According to optB88-vdW, tetragonal Pd₂Ni (100) (I4/mmm) (t_film = 4.1 Å) has a calculated bandgap energy of 0.00 eV.

According to MACE-MPA-0 (machine-learned potential), Pb6Sn2Se2AsTe5 (Cm) (close pair) (remark: doubtful: the cell, or its vacuum, may be too small for this result) has an E_int of the pair (< 0 for attraction) of -0.079 eV.

According to r2SCAN, tetragonal TiAu₄ (I4/m) has a unit cell dimension a of 6.551 Å, a cell parameter along the c axis of 3.951 Å, a mass density of 16.36 g/cm³, a mean distance to the closest neighbouring atom of 2.805 Å and a mean nearest-neighbour (NN) distance of titanium for a coordination number of 12 of 2.866 Å. Measurements on it find a = 6.459 Å (NiMo4 type).

According to LDA, monoclinic Ti₃Cu₂Al₄ (C2/m) has a DOS within ~0.2 eV of EF of 0.638 states/eV per atom.

According to HSE06, orthorhombic Ag₂SiTe₃ (010) (Cmc2₁) (t_film = 7.6 Å) has a calculated bandgap energy of 1.85 eV.

At the EV93 level, iron incorporated on the silicon sublattice (site 1 of 3) in orthorhombic BaSi₂ (1 of 32 replaced) shows a net spin magnetisation per cell of 4.002 μB and a largest local spin magnetic moment μ_spin of 2.903 μB.

According to TM, orthorhombic Sr₂PtZn₇ (C222) (remark: doubtful) has a DOS within ~0.4 eV of EF of 0.455 states/eV per atom.

At the WC level, a neutral missing palladium atom in monoclinic PdZn₃ (C2/m) (32-atom cell, Pd-rich growth conditions) (remark: doubtful: it includes the strain energy of another functional's geometry) shows a ΔEf of 2.47 eV.